formula, space group, functional, remark, result
Ca5Ga2Ge (calcium gallium germanide), "I4/mcm, no. 140", DFT (r2SCAN), -, volume 28.3 Å³/atom
Ca2YBiO6, R-3, DFT (r2SCAN), -, bulk over shear modulus 1.83; longitudinal sound speed 6.24 km/s; transverse sound speed 3.51 km/s; mean sound speed 3.90 km/s; Debye temperature 479 K; minimum lattice thermal conductivity 1.3 W/(m K)
intermetallic GaAl8, "I4/mmm, no. 139", DFT (r2SCAN), "metallic, and in good metals electrons carry most of the heat", bulk over shear modulus 2.43; longitudinal sound speed 6.48 km/s; transverse sound speed 3.34 km/s; mean sound speed 3.74 km/s; Debye temperature 442 K; minimum lattice thermal conductivity 1.2 W/(m K)
PbSnCl4, P21/c, r2SCAN shifted to the HSE06 gap with spin–orbit coupling, -, refractive index at long wavelengths 2.19; electronic permittivity 4.80; refractive index at 589 nm 2.32; birefringence at long wavelengths 0.003; birefringence at 589 nm 0.007; onset of direct absorption at 1 per μm 2.90 eV